First-principles data

| Formula | Space group | Theory | K0 [GPa] |
|---|---|---|---|
| hexagonal Ti5Sn4 | P6_3/mcm, no. 193 | PBEsol | 116 |